First-principles data

DFT (PBEsol) gives the band of the Hf-Cl stretch of Cl bonded to Hf (2 modes per cell) at the reacting site after the step O-HfCl3* + MeNH2 → O-HfCl2(NHMe)* + HCl (earlier: HfCl4 binds at O-H and loses Cl as HCl) on α-cristobalite SiO2(101) with 4.9 single silanols per nm² (1.6 nm² cell) (remark: such values missed their lab check in r2SCAN+rVV10; another conformer than in r2SCAN+rVV10; the product may have lower forms; less sure, as it couples to atoms that were held) a harmonic wavenumber (intensity-weighted mean) of 354 cm-1.